DFT results

We ran r²SCAN on F bound to the Ni vacancy in Al₃Ni₂ in P3̄m1 (remark: not checked against measurements) and found that its common logarithm of the vacancy content per matrix atom that puts half of the F in F–vacancy complexes at 100 °C is -14.9, its common logarithm of the vacancy content per matrix atom that puts half of the F in F–vacancy complexes at 400 °C is -8.5 and its common logarithm of the vacancy content per matrix atom that puts half of the F in F–vacancy complexes at 800 °C is -5.5.